Calculated properties

When an As dangling bond (backed by one As, one Ga and one In) with added H near the interface of Al2O3 on As-terminated In0.5Ga0.5As(001) (d = 0.9 Å into In0.5Ga0.5As, interface 1: upper As-term. In0.5Ga0.5As(001)/Al2O3) is calculated with HISS (remark: one site in one model; one charge is only metastable; a lower structure may be missing; the defect moves or rebonds away from this site; the same calculation in HSE06 missed its lab check), the (0/-1) charge transition level above the VBM of In0.5Ga0.5As is 1.34 eV.